DFT results

Within rigid-ion Morse (force field), the (101) surface plane of tetragonal germanium dioxide (film 9.7 angstroms in thickness) is found to have a specific surface energy of 2.14 J/m^2. Within HSE06@PBE, the (11-20) surface plane of AlLaH6 (space group R-3m) (film 16.1 angstroms in thickness) is found to have an E_vac − E_VBM of 5.89 eV. Within DFT (PBEsol), ZnMg3O4 (space group Pm-3m) is found to have an average volume per atom of 9.4 Å^3/atom. The (110) surface plane of Cu2Co (space group I4/mmm) (film 5.2 angstroms in thickness) was studied in DFT (PBEsol), where its magnetic moment equals 0.59 μB per atom. Measurements on TiO2 (anatase, I41/amd) find an electron affinity of 4.2 eV. The (110) surface of anatase TiO2 (space group I41/amd) (8.0 Å film) was studied in HSE06 hybrid DFT, where its CBM depth below vacuum equals 3.81 eV. The (11-20) surface plane of Al3Ir (space group P63/mmc) (film 6.4 angstroms in thickness) was studied in DFT (PBE), where its DOS within ~0.2 eV of EF equals 0.350 states/eV per atom. Within r2SCAN meta-GGA, a neutral copper-site vacancy in CuCoHf2 (space group P4/mmm) (simulation box of 32 atoms) is found to have a DOS within ~0.4 eV of EF of 0.827 states/eV per atom. The (11-20) surface plane of Zn3GeO4 (space group R3m) (film 8.5 angstroms in thickness) was studied in r2SCAN meta-GGA, where its E_vac − E_VBM equals 5.75 eV.